Calculated properties

formula	symmetry	theory	ΔE_f [eV/atom]
TaPdNi2Ge2	#99	r2SCAN	-0.31